1. (110) cubic NbNiSn surface (F$\bar{4}$3m), slab thickness = 10.5 Å: r2SCAN+rVV10 surface energy 1.70 J/m²
2. (110) tetragonal InAl$_5$ surface (P4/mmm), slab thickness = 10.4 Å: LDA (remark: doubtful: it includes the strain energy of another functional's geometry) surface energy 0.88 J/m²